bare Ta(110), ordered monolayer of the phosphonic acid C11H25O4P (R-PO(OH)2 → RPO3H* + ½ H2, R = 11-hydroxyundecyl), 3.72 molecules per nm², 2 per cell
functional: optB88-vdW on rev-vdW-DF2 geometries
remark: this kind of calculation missed its lab check; such changes were mostly too negative; noisy by about 0.05 eV
change in work function on coating: -2.31 eV

α-quartz SiO2(10-10) with 7.6 vicinal silanols per nm², ordered monolayer of the aminosilane C12H29NSi (O-H* + R-SiMe2(NMe2) → O-SiMe2R* + HNMe2, R = octyl), 2.55 molecules per nm², 2 per cell
functional: BEEF-vdW on rev-vdW-DF2 geometries
remark: this kind of calculation missed its lab check; such changes were mostly too negative
change in work function on coating (the step in the vacuum level, with no band bending): -1.08 eV

pristine Ag(111), ordered monolayer of the phosphonic acid C11H25O4P (R-PO(OH)2 → RPO3H* + ½ H2, R = 11-hydroxyundecyl), 3.47 molecules per nm², 1 per cell
functional: rev-vdW-DF2
remark: this kind of calculation missed its lab check; such changes were mostly too negative
change in work function on coating: -0.09 eV

hydroxylated rutile SnO2(110), with 4.7 terminal OH and 4.7 bridging OH per nm², ordered monolayer of the silanetriol C8H20O3Si (O-H* + R-Si(OH)3 → O-Si(OH)2R* + H2O, R = octyl), 3.11 molecules per nm², 2 per cell
functional: rev-vdW-DF2
remark: this kind of calculation missed its lab check; sensitive to the slab's thickness; such changes were mostly too negative; the silanes aren't cross-linked
change in work function on coating (the step in the vacuum level, with no band bending): 0.21 eV